DFT results

4H-silicon carbide, complex formed by a silicon-on-carbon antisite defect and silicon-site titanium, 4H polytype, charge +1, spin 1/2, on the quasi-cubic site of C and the quasi-cubic site of Si, about C3v symmetry, nucleus: C with 3 Si at 1.86 to 1.90 Å and 1 Ti at 1.97 Å, 3.02 Å from the atom with the most spin, mean of 3 alike | r2SCAN on HSE06 geometries | Voronoi spin population of the atom: 0.040 electrons
monoclinic HfO2 (space group P21/c), F on O's site next to Nb on Hf's site, charge -1, spin 1/2, on the O site with 3 Hf at a mean 2.08 Å, about C1 symmetry, nucleus: Hf with 7 O at 2.04 to 2.29 Å, 3.31 Å from the atom with the most spin | r2SCAN on HSE06 geometries (remark: this charge is never the stable one) | Voronoi spin population of the atom: -0.005 electrons
aluminum nitride, complex formed by aluminum-site lithium and aluminum-site scandium, charge 0, spin 1, about Cs symmetry, nucleus: Sc with 5 N at 2.02 to 2.88 Å, part of the defect, 4.42 Å from the atom with the most spin | PBEsol on HSE06 geometries | Voronoi spin population of the atom: 0.018 electrons
A-lanthanum oxide, complex formed by lanthanum-site zirconium and interstitial oxygen, charge 0, spin 1/2, about Cs symmetry, nucleus: La with 7 O at 2.37 to 2.72 Å, 2.42 Å from the atom with the most spin | HSE06 (remark: this charge is never the stable one) | Voronoi spin population of the atom: 0.014 electrons | s-projected spin magnetization within the atom's PAW sphere: 0.002 electrons | p-orbital spin population in the atom's PAW sphere: 0.008 electrons | d-orbital spin population in the atom's PAW sphere: 0.003 electrons | f-orbital spin population in the atom's PAW sphere: 0.002 electrons
corundum (alumina), aluminum-site platinum, charge -1, spin 1, about C3 symmetry, nucleus: Pt with 6 O at 2.09 to 2.22 Å, part of the defect and with the most spin | PBEsol on HSE06 geometries | Voronoi spin population of the atom: 1.258 electrons
α-quartz silica, complex formed by oxygen-site sulfur and silicon-site tin, charge +3, spin 1/2, about C1 symmetry, nucleus: S with 2 O at 1.55 Å, part of the defect and with the most spin | PBEsol on HSE06 geometries | Voronoi spin population of the atom: 0.594 electrons
gallium nitride, complex formed by nitrogen-site arsenic and hydrogen at an interstitial site, charge 0, spin 1/2, about Cs symmetry, nucleus: As with 4 Ga at 2.27 to 2.30 Å, part of the defect, 3.21 Å from the atom with the most spin | PBEsol on HSE06 geometries (remark: this charge is never the stable one) | Voronoi spin population of the atom: 0.009 electrons
ZrSiO4 (space group I41/amd), P on Si's site next to a vacancy of Si, charge 0, spin 1/2, about Cs symmetry, nucleus: Si with 4 O at 1.62 to 1.64 Å, 4.32 Å from the atom with the most spin, mean of 2 alike | DD-PBE0 on HSE06 geometries | Voronoi spin population of the atom: 0.000 electrons
HfZrO4 (space group Pc), La on Zr's site next to W on Hf's site, polar orthorhombic phase, Hf and Zr in alternate (001) planes, charge 0, spin 1/2, about C1 symmetry, nucleus: Zr with 7 O at 2.03 to 2.26 Å, 3.48 Å from the atom with the most spin | PBEsol on HSE06 geometries | Voronoi spin population of the atom: 0.006 electrons
germanium, complex formed by a substitutional bismuth atom and a substitutional sulfur atom, at the measured lattice, charge 0, spin 1/2, about Cs symmetry, nucleus: Ge with 4 Ge at 2.45 Å, 4.0 Å from the atom with the most spin, mean of 2 alike | DD-PBE0 on HSE06 geometries (remark: this charge is never the stable one; sensitive to the k-mesh) | Voronoi spin population of the atom: 0.039 electrons
zinc-blende SiGe, silicon-site palladium, an ordered alloy, charge -1, spin 1/2, about C1 symmetry, nucleus: Si with 4 Ge at 2.40 to 2.41 Å, 3.99 Å from the atom with the most spin, mean of 2 alike | DD-PBE0 on HSE06 geometries (remark: not the lowest state that a search found; the ground state is unsure; sensitive to the k-mesh) | Voronoi spin population of the atom: 0.030 electrons
zinc oxide, complex formed by zinc-site silver and oxygen-site nitrogen, charge 0, spin 1, about C1 symmetry, nucleus: Ag with 1 N at 2.02 Å and 3 O at 2.15 to 2.25 Å, part of the defect, 2.02 Å from the atom with the most spin | DD-PBE0 on HSE06 geometries (remark: the ground state is unsure) | Voronoi spin population of the atom: 0.439 electrons
gallium phosphide, complex formed by gallium-site silicon and hydrogen at an interstitial site, charge +1, spin 1/2, about C3v symmetry, nucleus: Ga with 4 P at 2.34 to 2.37 Å, 6.49 Å from the atom with the most spin, mean of 3 alike | DD-PBE0 on HSE06 geometries (remark: this charge is never the stable one) | Voronoi spin population of the atom: 0.014 electrons
monoclinic ZrO2 (space group P21/c), Cl on O's site next to N on O's site, charge -1, spin 1/2, on the O site with 4 Zr at a mean 2.21 Å and the O site with 3 Zr at a mean 2.09 Å, about C1 symmetry, nucleus: Zr with 7 O at 2.04 to 2.31 Å, 3.27 Å from the atom with the most spin | DD-PBE0 on HSE06 geometries | Voronoi spin population of the atom: 0.021 electrons
monoclinic IGZO (space group P2/m), gallium-site cobalt, Ga and Zn ordered in rows, charge -1, spin 3/2, about Cs symmetry, nucleus: Co with 5 O at 2.00 to 2.26 Å, part of the defect and with the most spin | HSE06 | Voronoi spin population of the atom: 2.742 electrons | s-projected spin magnetization within the atom's PAW sphere: 0.008 electrons | p-orbital spin population in the atom's PAW sphere: 0.030 electrons | d-orbital spin population in the atom's PAW sphere: 2.673 electrons
hafnon (hafnium silicate), hafnium-site iron, charge +1, spin 7/2, about C1 symmetry, nucleus: Si with 4 O at 1.60 to 1.66 Å, 3.32 Å from the atom with the most spin | DD-PBE0 on HSE06 geometries | Voronoi spin population of the atom: -0.012 electrons
silicon, complex formed by a substitutional gallium atom and nickel at an interstitial site, charge 0, spin 1/2, about Cs symmetry, nucleus: Si with 4 Si at 2.34 to 2.36 Å, 4.51 Å from the atom with the most spin, mean of 2 alike | DD-PBE0 on HSE06 geometries | Voronoi spin population of the atom: 0.022 electrons
rutile SnO2 (space group P42/mnm), F on O's site next to Zn on Sn's site, charge 0, spin 1/2, about Cs symmetry, nucleus: Sn with 6 O at 2.01 to 2.14 Å, 2.14 Å from the atom with the most spin | HSE06 | Voronoi spin population of the atom: -0.006 electrons | s-projected spin magnetization within the atom's PAW sphere: -0.004 electrons | p-orbital spin population in the atom's PAW sphere: -0.007 electrons | d-orbital spin population in the atom's PAW sphere: -0.002 electrons | f-orbital spin population in the atom's PAW sphere: 0.001 electrons
indium phosphide, complex formed by indium-site cadmium and indium-site cadmium, charge -1, spin 1/2, about C2v symmetry, nucleus: In with 4 P at 2.55 to 2.56 Å, 10.54 Å from the atom with the most spin, mean of 2 alike | PBEsol on HSE06 geometries (remark: probably depends on the cell's size) | Voronoi spin population of the atom: 0.002 electrons
zinc-blende GaAs (space group F-43m), Ga on As's site next to S on As's site, charge +1, spin 1, about Cs symmetry, nucleus: Ga with 4 Ga at 2.39 to 2.52 Å, part of the defect and with the most spin | r2SCAN on HSE06 geometries (remark: the ground state is unsure) | Voronoi spin population of the atom: 0.449 electrons
rutile (titanium dioxide), titanium-site palladium, charge -1, spin 1/2, about D2h symmetry, nucleus: Ti with 6 O at 1.88 to 2.01 Å, 2.91 Å from the atom with the most spin, mean of 2 alike | r2SCAN on HSE06 geometries | Voronoi spin population of the atom: 0.021 electrons